First-principles data

SrMg(SO4)2 [R-3] | r2SCAN | VB1–VB2 splitting: 0.00 eV
La2BiH3 [C2/m] | r2SCAN | VB1–VB2 splitting: 0.02 eV
Cs2(N3)I [P4/mbm] | r²SCAN+rVV10 | VB1–VB2 splitting: 0.00 eV
AgB2PO6 [C2/c] | r²SCAN+rVV10 | VB1–VB2 splitting: 0.75 eV
K4PdAs2S8 [P-1] | r²SCAN+rVV10 | VB1–VB2 splitting: 0.04 eV
Cs(HF)(H2PO4) [Pbca] | r2SCAN | VB1–VB2 splitting: 0.00 eV
W3MoSe8 [P-6m2] | r²SCAN+rVV10 | VB1–VB2 splitting: 0.06 eV
AgCu2PS4 [Pmn2_1] | r2SCAN | VB1–VB2 splitting: 0.25 eV
C6H6As2Cl4N2 [P-1] | r²SCAN+rVV10 | VB1–VB2 splitting: 0.09 eV
Rb2CeBr6 [P2_1/c] | r²SCAN+rVV10 | VB1–VB2 splitting: 0.00 eV
PbZn(SO4)2 [R-3] | r2SCAN | VB1–VB2 splitting: 0.00 eV
C7H11Cl4N2Sb [C2/c] | r²SCAN+rVV10 | VB1–VB2 splitting: 0.01 eV
scheelite-type scandium orthovanadate | r2SCAN | VB1–VB2 splitting: 0.00 eV
gallium(II) oxide (GaO) [Imm2] | r2SCAN | VB1–VB2 splitting: 1.72 eV
RbKI2 [R-3m] | r²SCAN+rVV10 | VB1–VB2 splitting: 0.00 eV
NdBN2 [R-3c] | r2SCAN | VB1–VB2 splitting: 0.00 eV
K2PdBr4Cl2 [C2/m] | r²SCAN+rVV10 | VB1–VB2 splitting: 0.22 eV
type-IV clathrate elemental silicon [P6/mmm] | r2SCAN | VB1–VB2 splitting: 0.00 eV
LiNbCoAl [F-43m] | r2SCAN | VB1–VB2 splitting: 1.34 eV
Cs3Nd2HoTe6 [C2/m] | r²SCAN+rVV10 | VB1–VB2 splitting: 0.00 eV
FrSiH3 [Pnma] | r2SCAN | VB1–VB2 splitting: 0.22 eV
C12H7N2O7Pr [Cc] | r²SCAN+rVV10 | VB1–VB2 splitting: 0.00 eV
MgZnTe2 [R3m] | r²SCAN+rVV10 | VB1–VB2 splitting: 0.00 eV
C28H30O2S2 [P-1] | r²SCAN+rVV10 | VB1–VB2 splitting: 1.04 eV
LiTl4F5 [I4/m] | r2SCAN | VB1–VB2 splitting: 0.65 eV
Cu2InGaTe4 [I-42m] | r²SCAN+rVV10 | VB1–VB2 splitting: 0.00 eV
K2AuSbCl6 [P1] | r²SCAN+rVV10 | VB1–VB2 splitting: 0.68 eV
CsAtF [I4/mmm] | r²SCAN+rVV10 | VB1–VB2 splitting: 0.88 eV
Fr2Se3 [Cmc2_1] | r²SCAN+rVV10 | VB1–VB2 splitting: 0.00 eV
NaCaBr3 [R-3] | r²SCAN+rVV10 | VB1–VB2 splitting: 0.00 eV
CdZnO2 [I-42d] | r2SCAN | VB1–VB2 splitting: 0.00 eV
delafossite-type copper tantalum nitride | r2SCAN | VB1–VB2 splitting: 0.00 eV